First-principles data

We ran HSE06 on r²SCAN geometries on a Ga atom (bonded to 5 O; to 4 O without the defect; 3.94 Å from the defect) at an O vacancy (charge +2; the missing O was bonded to 3 In and 1 Ga; nearest metals In at 2.3 Å, In at 2.4 Å, Ga at 2.4 Å, In at 2.5 Å and Ga at 3.7 Å) in a-In–Ga–Zn–O with cation ratio In:Ga:Zn = 3:2:1 (remark: such values missed their lab check; a learned potential made the glass) and found that its NQCC C_Q for Ga-71 is -8.0 MHz.
We ran r2SCAN meta-GGA on a Ga atom (bonded to 6 O at 1.89 to 2.12 Å) in Ga-Zn-O in the amorphous phase (Ga:Zn at. ratio 5:1) (non-defective cell, melt-quench realization 8) (remark: such values missed their lab check; a learned potential made the glass; the sign means little, as η is near 1) and found that its NQCC C_Q for Ga-71 is -16.5 MHz and its asymmetry parameter η of the electric field gradient tensor is 0.97.
We ran LAK on r²SCAN geometries on a Ga atom (bonded to 4 O; 3.26 Å from the defect) at an O vacancy with two H 3.5 and 4.1 Å away (charge 0; as two H on metals; the missing O was bonded to 1 In and 2 Ga; the metals nearest to the vacant site are Ga at 2.0 Å, In at 2.0 Å, Ga at 2.3 Å, In at 3.0 Å and In at 3.5 Å) in In-Ga-O in the amorphous phase (In:Ga at. ratio 1:2) (remark: such values missed their lab check; a learned potential made the glass) and found that its NQCC C_Q for Ga-71 is -11.2 MHz.
When a Ga atom (bonded to 4 O; 3.84 Å from the defect) at an O vacancy holding one H (charge -1; as H on metal; the missing O was bonded to 3 Ga; nearest metals Ga at 1.8 Å, Ga at 1.8 Å, Ga at 2.0 Å, Ga at 3.3 Å and Ga at 3.6 Å) in In-Ga-O in the amorphous phase (In:Ga at. ratio 1:5) is calculated with HSE06 on r²SCAN geometries (remark: such values missed their lab check; a learned potential made the glass; metals trap two of the electrons, and in HSE06 such forms are almost never as stable as charge +1), the NQCC C_Q for Ga-71 is -20.0 MHz.
We ran LAK on r²SCAN geometries on a Ga atom (bonded to 4 O; 3.74 Å from the defect) at an O vacancy with one H 4.1 Å away (charge -1; as H on metal; the missing O was bonded to 2 Ga and 1 Zn; the metals nearest to the vacant site are Zn at 1.3 Å, Ga at 1.4 Å, Ga at 2.5 Å, Ga at 3.3 Å and Ga at 3.7 Å) in Ga-Zn-O in the amorphous phase (Ga:Zn at. ratio 2:1) (remark: such values missed their lab check; a learned potential made the glass; metals trap two of the electrons; includes a lasting rearrangement of the glass) and found that its NQCC C_Q for Ga-71 is 16.1 MHz.
When a Ga atom (bonded to 5 O at 1.83 to 2.19 Å) in In-Ga-O in the amorphous phase (In:Ga at. ratio 2:1) (non-defective cell, melt-quench realization 7) is calculated with HSE06 on r²SCAN geometries (remark: such values missed their lab check; a learned potential made the glass; the sign means little, as η is near 1), the NQCC C_Q for Ga-71 is 12.4 MHz.
We ran LAK on r²SCAN geometries on a Ga atom (bonded to 4 O; 2.90 Å from the defect) at an O vacancy holding two H (charge +2; as one H on metal and a hydroxyl; the missing O was bonded to 1 Ga and 3 Zn; nearest metals Ga at 1.6 Å, Zn at 2.1 Å, Zn at 2.1 Å, Zn at 2.6 Å and In at 3.4 Å) in amorphous In-Ga-Zn oxide (In:Ga:Zn = 1:3:6) (remark: such values missed their lab check; a learned potential made the glass) and found that its NQCC C_Q for Ga-71 is -11.9 MHz.
We ran LAK on r²SCAN geometries on a Ga atom (bonded to 5 O; 3.37 Å from the defect) at an O vacancy holding one H (charge +1; as H on metal; the missing O was bonded to 1 In, 2 Ga and 1 Zn; nearest metals Ga at 1.8 Å, In at 2.3 Å, Ga at 2.8 Å, Zn at 2.9 Å and Zn at 3.2 Å) in a-In–Ga–Zn–O with cation ratio In:Ga:Zn = 1:4:1 (remark: such values missed their lab check; a learned potential made the glass) and found that its NQCC C_Q for Ga-71 is -11.5 MHz.
When a Ga atom (with a share of the trapped electrons; neighbours O at 1.94, 2.01 and 2.07 Å; nearest metal Zn at 2.46 Å; 1.85 Å from the defect) at an O vacancy holding one H (charge -1; as H on metal; the missing O was bonded to 1 In, 1 Ga and 1 Zn; nearest metals Zn at 1.7 Å, Ga at 1.9 Å, In at 2.6 Å, Ga at 3.0 Å and Ga at 3.4 Å) in amorphous In-Ga-Zn oxide (In:Ga:Zn = 1:2:1) is calculated with HSE06 on r²SCAN geometries (remark: such values missed their lab check; a learned potential made the glass; it may ionize in a larger cell; metals trap two of the electrons, and in HSE06 such forms are almost never as stable as charge +1), the NQCC C_Q for Ga-71 is -30.8 MHz and the asymmetry parameter η of the electric field gradient tensor is 0.39.
We ran HSE06 on r²SCAN geometries on a Ga atom (bonded to 5 O; to 4 O without the defect; 3.67 Å from the defect) at interstitial H (charge -1; as H on metal; nearest metals Zn at 1.6 Å, Ga at 1.7 Å, Ga at 3.2 Å, Ga at 3.5 Å and Zn at 3.6 Å) in a-In–Ga–Zn–O with cation ratio In:Ga:Zn = 2:3:1 (remark: such values missed their lab check; a learned potential made the glass; usually not the lowest form at this charge) and found that its NQCC C_Q for Ga-71 is -10.7 MHz.
When a Ga atom (with a share of the trapped electrons; neighbours O at 1.82, 1.88 and 1.93 Å; nearest metal Ga at 2.43 Å; 1.99 Å from the defect) at an O vacancy holding one H (charge -1; as H on metal; the missing O was bonded to 3 Ga; nearest metals Ga at 1.9 Å, Ga at 1.9 Å, Ga at 2.0 Å, Ga at 2.6 Å and Ga at 3.2 Å) in a-Ga2O3 is calculated with HSE06 on r²SCAN geometries (remark: such values missed their lab check; a learned potential made the glass; metals trap two of the electrons), the NQCC C_Q for Ga-71 is -27.8 MHz and the asymmetry parameter η of the electric field gradient tensor is 0.22.
We ran LAK on r²SCAN geometries on a Ga atom (bonded to 4 O; 2.75 Å from the defect) at an O vacancy with one H 2.2 Å away (charge -1; as H on metal; the missing O was bonded to 1 In, 1 Ga and 2 Zn; the metals nearest to the vacant site are Ga at 1.7 Å, Zn at 1.8 Å, Zn at 2.3 Å, In at 2.4 Å and Zn at 2.9 Å) in a-InGaZnO4 obtained at a quenching rate of 3 K ps⁻¹ (remark: such values missed their lab check; a learned potential made the glass; metals trap two of the electrons, and in HSE06 such forms are almost never as stable as charge +1) and found that its NQCC C_Q for Ga-71 is -8.4 MHz.